DFT results

Within r2SCAN, tetragonal Zr4InSn (P4/mcc, #124) is found to have a reflectance (450 nm) of 44 %, a reflectance (550 nm) of 52 %, a reflectance (633 nm) of 51 % and a reflectance (650 nm) of 51 %.
tetragonal Y5SnBi4 (I4/m, #87) was studied in r²SCAN+rVV10, where its volume equals 30.9 Å³/atom.
orthorhombic CaLaRh2Ga4 (Amm2, #38) was studied in r2SCAN, where its mean Bader basin volume (Ca) equals 13.8 Å³, its mean Bader basin volume (La) equals 22.1 Å³, its mean Bader basin volume (Rh) equals 22.0 Å³ and its mean Bader basin volume (Ga) equals 19.1 Å³.
monoclinic Na2DyHoTe4 (P2/m, #10) was studied in r²SCAN+rVV10, where its mean electron mass equals 0.45 m_e.
Within r2SCAN, Fr2RaNb2O7 (C2/m) is found to have a shear modulus of 23.4 GPa, a Young's modulus of 58.5 GPa, a Poisson ratio of 0.25, a density of 7.55 g/cm³, a hydrostatic bulk modulus of 35.1 GPa and a universal anisotropy index of 3.4.
Within r²SCAN+rVV10, monoclinic SbAsF8 (P2_1/m, #11) is found to have a mean electron mass of 0.81 m_e.
monoclinic Ba2HfS4 (P2_1/m, #11) was studied in r²SCAN+rVV10, where its elastic constant (C44) equals 13.5 GPa, its elastic constant (C55) equals 23.0 GPa, its elastic constant (C66) equals 4.9 GPa, its elastic constant (C15) equals -13.7 GPa, its elastic constant (C25) equals -2.0 GPa and its elastic constant (C35) equals 5.3 GPa.
tetragonal Rh3P2 (P-4m2, #115) was studied in r2SCAN, where its elastic constant (C11) equals 274 GPa, its elastic constant (C12) equals 161 GPa, its elastic constant (C13) equals 196 GPa, its elastic constant (C33) equals 406 GPa, its elastic constant (C44) equals 60.9 GPa and its elastic constant (C66) equals 77.3 GPa.
tetragonal La3Rh2Zn (P4/mmm, #123) was studied in r2SCAN (remark: metallic, and in good metals electrons carry most of the heat), where its bulk over shear modulus equals 6.39, its longitudinal sound speed equals 3.30 km/s, its transverse sound speed equals 1.19 km/s, its mean sound speed equals 1.35 km/s, its Debye temperature equals 139 K and its minimum lattice thermal conductivity equals 0.38 W/(m K).
Within r2SCAN, cubic perovskite KMgH3 is found to have an elastic constant (C11) of 72.5 GPa, an elastic constant (C12) of 20.0 GPa and an elastic constant (C44) of 42.3 GPa.
KAg2CeCl8 (P-1) was studied in r²SCAN+rVV10, where its theoretical band gap equals 0.17 eV.
monoclinic Mg6Ir3Zn (C2/m, #12) was studied in r2SCAN, where its mean Bader charge (Mg) equals 1.55 e, its mean Bader charge (Ir) equals -2.79 e and its mean Bader charge (Zn) equals -0.91 e.